With DFT (r2SCAN), we obtain for L12 TiCo3 in Pm-3m (-3% biaxial strain in the (110) plane) (remark: doubtful) a magnetic moment of 0.70 μB/atom.
With DFT (LDA), we obtain for SrRuTeO6 in P312 (-0.75% biaxial strain in the (0001) plane) a magnetic moment of 0.22 μB/atom.
Calculations on Co3 Fe1 Mn1 Ni2 Pt1 in P2/m (+2.4% biaxial strain parallel to (001)) with HSE12 yield a magnetic moment of 1.91 μB/atom.
With DFT-PBEsol, we obtain for Co5 Ir1 Ni1 in Cmmm a magnetic moment of 1.17 μB/atom.
Calculations on Gd2 In1 O2 in I4/mmm with MVS yield a magnetic moment of 2.66 μB/atom.
Calculations on Sr8Ir4Fe3Co in R3m (on the lattice of Sr8Ir4CoPt3) with rVV10 yield a magnetic moment of 0.61 μB/atom.
With SCAN+rVV10, we obtain for Ti2MnFeIr2Al2 in P-4m2 a magnetic moment of 0.12 μB/atom.
With rVV10, we obtain for MnSeTe in P3m1 a magnetic moment of 1.01 μB/atom.